Simulation summary

formula & space group & system & functional & remark & result \\
\hline
V3Se4 & C2/m & (110) surface, 6.4 Å film & PBEsol & not the ground state & D(E) averaged from about 0.2 eV below to about 0.2 eV above EF 0.710 states/eV per atom; spin polarization near the Fermi level 44.16 %; largest atomic spin magnetic moment 1.794 Bohr magnetons \\
In5Ge & - & (010) film, about 8 Å thick, with Sn for the outermost In & SG4 & doubtful & D(E) averaged from about 0.2 eV below to about 0.2 eV above EF 0.540 states/eV per atom \\
Hf1 Ni1 Si3(100) surface & Cmmm, orthorhombic & thickness t = 3.9 Å & PBEsol & - & D(E) averaged from about 0.2 eV below to about 0.2 eV above EF 0.455 states/eV per atom \\
Pb2 Pd1(100) surface & I4/mcm, tetragonal & thickness t = 6.9 Å & HSE06 & - & D(E) averaged from about 0.2 eV below to about 0.2 eV above EF 0.296 states/eV per atom \\
Ag1 In1 Ni2(10-10) surface & P-3m1, trigonal & thickness t = 5.8 Å & r2SCAN+rVV10 & - & D(E) averaged from about 0.2 eV below to about 0.2 eV above EF 0.957 states/eV per atom \\
Al1 Au2 Ti1(110) surface & Fm-3m, cubic & thickness t = 9.0 Å & r²SCAN & - & D(E) averaged from about 0.2 eV below to about 0.2 eV above EF 0.727 states/eV per atom \\
RuRh2Co2Al5 & Cm & - & GAM & - & D(E) averaged from about 0.2 eV below to about 0.2 eV above EF 0.211 states/eV per atom \\
Au1 Ba2 La1 & P4mm, tetragonal & - & HSEsol+SOC & - & D(E) averaged from about 0.2 eV below to about 0.2 eV above EF 1.105 states/eV per atom; mean Fermi velocity ⟨vF⟩ 3.057 10⁵ m/s \\
TiB & Pnma & (110) surface, 8.1 Å film & r²SCAN & - & D(E) averaged from about 0.2 eV below to about 0.2 eV above EF 0.538 states/eV per atom \\
Sc3TaNb2C6 & C2/m & (010) surface, 4.8 Å film & PBEsol & - & D(E) averaged from about 0.2 eV below to about 0.2 eV above EF 0.501 states/eV per atom \\
Cr3 Pd7(110) surface & C2/m, monoclinic & thickness t = 14.9 Å & PBEsol & not the ground state & D(E) averaged from about 0.2 eV below to about 0.2 eV above EF 1.193 states/eV per atom; spin polarization near the Fermi level 66.80 %; largest atomic spin magnetic moment 3.338 Bohr magnetons \\
CaY2Ag6 & P6/mmm & (10-10) surface, 21.0 Å film & PBEsol & - & D(E) averaged from about 0.2 eV below to about 0.2 eV above EF 0.689 states/eV per atom \\
1T'-WTe2 & P21/m, monoclinic & ultrathin sheet, 2-layer & rev-vdW-DF2 & - & D(E) averaged from about 0.2 eV below to about 0.2 eV above EF 0.183 states/eV per atom \\
C2 Ca1 Rh1 Ru1(100) surface & I-4m2, tetragonal & thickness t = 14.8 Å & HSE06 & - & D(E) averaged from about 0.2 eV below to about 0.2 eV above EF 0.229 states/eV per atom \\
Ta1 W6 & - & thin (10-10)-oriented layer, ~10 Å thick ({541} of the parent cubic lattice) & optB88-vdW & - & D(E) averaged from about 0.2 eV below to about 0.2 eV above EF 0.707 states/eV per atom \\
Ni2 Y1 Zn4 & - & thin (100)-oriented layer, ~10 Å thick, indexed on the ordered crystal's axes, outermost Zn replaced by Hg & PBEsol & doubtful & D(E) averaged from about 0.2 eV below to about 0.2 eV above EF 0.678 states/eV per atom \\